{"formula": "am-HfO2 with a surface OH concentration of 6.7 per nm²", "case": "Hf atom (in C4H12HfN2; bonded to 2 N, and to 4 O of the surface) of the adsorbed product of the step O-H* + O-Hf(NMe2)3* → (O)2Hf(NMe2)2* + HNMe2 (earlier: Hf(NMe2)4 binds at O-H and loses NMe2 as HNMe2), adsorbed at an areal density of 0.84/nm²", "xc": "r²SCAN ΔSCF on r²SCAN+rVV10 geometries", "remark": "its lab check passed, but had no case like this; one small patch, and a learned potential made the glass; its calibration, in a metal, may not carry over; the product may have lower forms; less sure for a transition metal in a compound", "core-level Hf 4f7/2 binding energy (from the vacuum level of the adsorbate-free surface, calibrated to one measured line) [eV]": 20.24}